When Sn-substituted perovskite BaZrO3 (2 Sn on Zr sites per 8 formula units) (disorder modeled by one quasirandom supercell at zero stress) is calculated with LDA (remark: not checked against measurements), the energy relative to 0.75 perovskite BaZrO3 + 0.25 perovskite BaSnO3 is -49.3 meV per formula unit.